When the (001) surface of HfCrP in Pnma (14.9 Å film) is calculated with DFT-LDA (remark: doubtful: it includes the strain energy of another functional's geometry), the surface energy is 2.53 J m-2.

We ran r²SCAN+rVV10 on the (0001) surface of Sc4Co2Au in R-3m (7.1 Å film) and found that its D(E) averaged from about 0.2 eV below to about 0.2 eV above E_F is 0.766 states/eV per atom.

We ran DFT (PBEsol) on Rb_{Ba} in cubic double perovskite Ba₂CaReO₆ (1 in 8) and found that its D(E) averaged from about 0.4 eV below to about 0.4 eV above E_F is 0.387 states/eV per atom.

When a neutral Cu vacancy in BaSr2Cu in R3m (28-atom cell, from the pure elements) is calculated with SOGGA11 (remark: doubtful: it includes the strain energy of another functional's geometry), the E_form is -0.42 eV.